Simulation summary

Task: estimate the PET-OMat-S (machine-learned potential) result for SrTi2GeO6 (P4/mmm) (at 2 GPa).
Answer: volume per atom 12 Å^3/atom

Q: What does B3PW91 give for rhombohedral InAlPAs (No. 160)?
A: The calculated band gap Eg is 2.4 eV.

Q: What does PBEsol give for rhombohedral TiNb₃Ru₈Al₄ (No. 166)?
A: The D(E) averaged from about 0.4 eV below to about 0.4 eV above EF is 0.277 states/eV per atom.

Task: estimate the r²SCAN result for tetragonal Sr₂RuNbO₆ (No. 123) (remark: doubtful: it includes the strain energy of another functional's geometry).
Answer: formation energy per atom -2.6 eV per atom

Task: estimate the optB88-vdW result for monoclinic WMo₂S₆ (No. 8) (under uniaxial strain of +1.5% in the [010] direction).
Answer: volume per atom 19 Å^3/atom

Q: What does PBE give for tetragonal Pb₂HfTiO₆ (No. 123) (5 GPa)?
A: The lattice constant a is 4.049 angstrom, the lattice parameter c is 8.009 angstrom, the mass per unit volume is 9.316 g/cm3, the mean nearest-neighbour distance is 2.142 angstrom, the min. O–1NN distance is 1.913 angstrom and the longest center-to-vertex distance in the O coordination polyhedron is 2.092 angstrom.

Task: estimate the rVV10 result for triclinic Sn₄Si₄Te₉S₃ (No. 1).
Answer: average electron effective mass 0.43 m0

Task: estimate the HSE06@PBE result for monoclinic SnHfSiO₆ (No. 3) (under uniaxial strain of -3% in the [010] direction).
Answer: calculated band gap Eg 5.4 eV

Q: What does r²SCAN give for In4S3Se3 (R32) (-2.4% biaxial strain in the (10-10) plane)?
A: The elastic strain energy is 8.713 meV per atom and the ⟨σ∥⟩ (tension positive) is -2.392 GPa.

Task: estimate the SevenNet-0 (machine-learned potential) result for NiCuAl2 (P3m1).
Answer: formation energy per atom -0.1 eV per atom

Task: estimate the PBE+D3(BJ) result for trigonal HfZrTi₂S₈ (No. 156) (under biaxial strain of +1.5% in the (0001) plane).
Answer: volume per atom 20 Å^3/atom

Task: estimate the PBE result for orthorhombic Pt₃NiSi₄ (No. 26) (under biaxial strain of -1.5% in the (001) plane).
Answer: D(E) averaged from about 0.4 eV below to about 0.4 eV above EF 0.268 states/eV per atom and ⟨σ∥⟩ (tension positive) -4.389 GPa